DFT results

GaLuSr3O6 (R-3c, no. 167) | HSEsol | computed band-gap energy 5.19 eV
B1 calcium polonide | DD-RSH-CAM with spin-orbit coupling | computed band-gap energy 1.62 eV
CoCa3NaO6 (C2, no. 5) | hybrid DFT (HSE06) | computed band-gap energy 1.69 eV
half-Heusler NiMgSb (F-43m, no. 216) | r2SCAN+rVV10 | computed band-gap energy 0.00 eV
Sc2O2Te (C2/c, no. 15) | G0W0 with spin-orbit coupling | computed band-gap energy 2.25 eV
ordered Na0.5Li0.5Mg2Al5Te10 (I-4, no. 82) | r2SCAN+rVV10 | computed band-gap energy 2.40 eV
PaSiSe (P4/nmm, no. 129) | DFT (r2SCAN) | computed band-gap energy 0.00 eV
Be9C3N2 (Pnnm) | DFT (r2SCAN) | computed band-gap energy 1.97 eV
PdGe15O32 (C2, no. 5) | r2SCANh | computed band-gap energy 3.34 eV
CsBa6ScRu4O18 (P-3m1) | r2SCAN+rVV10 | computed band-gap energy 0.59 eV
B37N35 (P1, no. 1) | hybrid DFT (HSE06) | computed band-gap energy 2.48 eV
Al2MgGe2N4 (P-3m1, no. 164) | hybrid DFT (HSE06) | computed band-gap energy 2.50 eV
InSc3O6 (Ibca, no. 73) | hybrid DFT (HSE06) | computed band-gap energy 5.01 eV
MoBi22YAs8Te24 (Cm, no. 8) | r2SCAN+rVV10 | computed band-gap energy 0.11 eV
orthorhombic lutetium tungstate | hybrid DFT (HSE06) | computed band-gap energy 6.23 eV
Al6ON5Cl (Cc, no. 9) | hybrid DFT (HSE06) | computed band-gap energy 3.86 eV
TiWFe4Al2 (R3m) | hybrid DFT (HSE06) | computed band-gap energy 0.00 eV
Ba2SnB6S12 (R-3) | DFT (r2SCAN) | computed band-gap energy 1.86 eV
Cu2Pb3Sr4S8 (C2/m, no. 12) | DFT (r2SCAN) | computed band-gap energy 1.14 eV
Sn3ZnMoBa12P11 (P1, no. 1) | hybrid DFT (HSE06) | computed band-gap energy 0.68 eV
HgV2O6 (Ccce) | hybrid DFT (HSE06) | computed band-gap energy 2.43 eV
ordered In0.5Al0.5Sb (P-4m2, no. 115) | DD-RSH-CAM with spin-orbit coupling | computed band-gap energy 1.12 eV
Sr7NiSn8O24 (Pm) | r2SCANh | computed band-gap energy 3.05 eV
TaPr2LiO6 (P21/c, no. 14) | DFT (r2SCAN) (remark: 4f levels left out) | computed band-gap energy 4.47 eV